Calculated properties

substitutional Hf at a top-layer Al site of the Al/Ni-terminated NiAl(110) surface
functional: rev-vdW-DF2
height of Hf above the clean surface's top atoms: 0.17 Å
displacement of Hf from the lattice site: 0.17 Å
distance from Hf to the nearest Ni: 2.58 Å
distance from Hf to the nearest Al: 2.94 Å
Bader charge of Hf: 1.28 e
largest displacement of a host atom: 0.09 Å

γ-TiAl(110) slab with one Hf-for-Al substitution 2.7 Å from its Al-terminated surface, indices in the basis of the four-atom cell's lattice vectors
functional: rev-vdW-DF2
height of Hf above the clean surface's top atoms: -2.67 Å
displacement of Hf from the lattice site: 0.07 Å
distance from Hf to the nearest Al: 2.83 Å
distance from Hf to the nearest Ti: 2.86 Å
Bader charge of Hf: -0.05 e
largest displacement of a host atom: 0.16 Å

Hf in place of one Ir atom 4.6 Å below the stepped Ir(211) surface
functional: rev-vdW-DF2
height of Hf above the clean surface's top atoms: -4.57 Å
displacement of Hf from the lattice site: 0.03 Å
distance from Hf to the nearest Ir: 2.74 Å
Bader charge of Hf: 1.62 e
largest displacement of a host atom: 0.07 Å

substitutional Hf at a top-layer Al site of the Al-terminated Al₃Ta(110) surface
functional: rev-vdW-DF2
height of Hf above the clean surface's top atoms: 0.32 Å
displacement of Hf from the lattice site: 0.32 Å
distance from Hf to the nearest Al: 2.79 Å
distance from Hf to the nearest Ta: 2.95 Å
Bader charge of Hf: 0.59 e
largest displacement of a host atom: 0.08 Å

substitutional Hf at a site 4.6 Å below the W(100) surface
functional: rev-vdW-DF2
height of Hf above the clean surface's top atoms: -4.63 Å
displacement of Hf from the lattice site: 0.02 Å
distance from Hf to the nearest W: 2.76 Å
Bader charge of Hf: 1.10 e
largest displacement of a host atom: 0.05 Å

Hf in place of one Cu atom in the top plane of the Cu(110) surface
functional: rev-vdW-DF2
height of Hf above the clean surface's top atoms: 0.26 Å
displacement of Hf from the lattice site: 0.26 Å
distance from Hf to the nearest Cu: 2.62 Å
Bader charge of Hf: 1.20 e
largest displacement of a host atom: 0.05 Å

one hafnium atom incorporated on the silicon sublattice of NiSi at 2.5 Å below the Ni/Si-terminated (111) face, c > a > b cell setting
functional: rev-vdW-DF2
height of Hf above the clean surface's top atoms: -2.05 Å
displacement of Hf from the lattice site: 0.47 Å
distance from Hf to the nearest Ni: 2.43 Å
distance from Hf to the nearest Si: 2.83 Å
Bader charge of Hf: 1.50 e
largest displacement of a host atom: 0.68 Å

Hf in place of one Nb atom 3.3 Å below the Si-terminated NbSi2(10-12) surface
functional: rev-vdW-DF2
height of Hf above the clean surface's top atoms: -3.24 Å
displacement of Hf from the lattice site: 0.05 Å
distance from Hf to the nearest Si: 2.66 Å
distance from Hf to the nearest Nb: 3.20 Å
Bader charge of Hf: 1.21 e
largest displacement of a host atom: 0.10 Å